At the PBEsol level, Ta$_4$Ti$_3$C$_7$ in Cm, No. 8 shows an enthalpy of formation of -0.82 eV atom⁻¹.
At the PBE level, ordered Sn$_{0.375}$Si$_{0.625}$ in P$\bar{4}$3m, No. 215 (remark: doubtful: it includes the strain energy of another functional's geometry) shows an enthalpy of formation of 0.15 eV atom⁻¹.
At the PBEsol level, SrCd$_2$Ag in P4/mmm, No. 123 shows an enthalpy of formation of -0.16 eV atom⁻¹.
At the PBE level, BaSrGa2As2 in Pm (remark: doubtful: it includes the strain energy of another functional's geometry) shows an enthalpy of formation of -0.71 eV atom⁻¹.